When a primary Al recoil in Al2O3 (corundum structure, bonded to 6 O, 190-atom cell at 0 K, kicked about 3° off the line of one of its bonds, towards that neighbour, 3° from pointing at a bonded neighbour, 115° from the c axis, on a line that passes 0.1 Å from the O atom 1.9 Å ahead, one trajectory after a recoil of 39.1 eV) is calculated with r2SCAN molecular dynamics, the potential energy relative to the perfect crystal at 3.37 fs is 6.57 eV, the potential energy relative to the perfect crystal at 4.73 fs is 14.62 eV, the potential energy relative to the perfect crystal at 7.75 fs is 12.87 eV, the potential energy relative to the perfect crystal at 11 fs is 14.16 eV, the potential energy relative to the perfect crystal at 15.86 fs is 20.86 eV and the potential energy relative to the perfect crystal at 24.1 fs is 20.21 eV. When a primary Si recoil in SiC [#186] (4H polytype, on one of the polytype's inequivalent sites, bonded to 4 C, 192-atom cell at 0 K, kicked along [0 1 -1 0.21], 68° from pointing at a bonded neighbour, on a line that passes 1.7 Å from the Si atom 2.6 Å ahead, one trajectory after a recoil of 24.8 eV) is calculated with r2SCAN molecular dynamics, the potential energy relative to the perfect crystal at 38.89 fs is 19.46 eV, the potential energy relative to the perfect crystal at 54.76 fs is 21.43 eV, the potential energy relative to the perfect crystal at 84.01 fs is 18.94 eV, the potential energy relative to the perfect crystal at 123 fs is 18.91 eV, the potential energy relative to the perfect crystal at 184.73 fs is 17.65 eV and the potential energy relative to the perfect crystal at 275.7 fs is 16.62 eV. When a recoiling Hf atom in HfO2 (monoclinic baddeleyite structure, axes a < b < c, β = 99°, bonded to 7 O, 192-atom cell at 0 K, kicked about 3° off [100], 33° from pointing at a bonded neighbour, on a line that passes 1.1 Å from the O atom 1.7 Å ahead, one trajectory after a recoil of 14.3 eV) is calculated with r2SCAN molecular dynamics (remark: may be off, as a trajectory didn't conserve energy well), the potential energy relative to the perfect crystal at 8.04 fs is 1.21 eV, the potential energy relative to the perfect crystal at 14.18 fs is 2.88 eV, the potential energy relative to the perfect crystal at 21.07 fs is 4.92 eV, the potential energy relative to the perfect crystal at 28.29 fs is 6.64 eV, the potential energy relative to the perfect crystal at 43.29 fs is 7.52 eV and the potential energy relative to the perfect crystal at 62.04 fs is 8.79 eV. When a recoiling Si atom in Si [Fd-3m] (bonded to 4 Si, 144-atom cell at 0 K, kicked about 3° off [-2-1-1], 59° from pointing at a bonded neighbour, on a line that passes 0.8 Å from the Si atom 4.4 Å ahead, one trajectory after a recoil of 11.9 eV) is calculated with r²SCAN (remark: not checked against measurements), the trajectory's peak potential energy above that of the defect-free crystal is 10.79 eV.